Within PBEsol, Hf$_2$N (I4$_1$/amd, no. 141) (+1.6% strain applied along the [110] axis) is found to have a density of states N(E) averaged over approximately E$_F$ ± 0.2 eV of 0.423 states/eV per atom, a strain-induced change in total energy of 2.600 meV per atom and a longitudinal stress in uniaxial tension (+) or compression (−) of 3.485 GPa.
Within r2SCAN, MnPt$_4$Ni$_5$ (P4/m, no. 83) is found to have a magnetic moment of 0.92 μ_B/atom.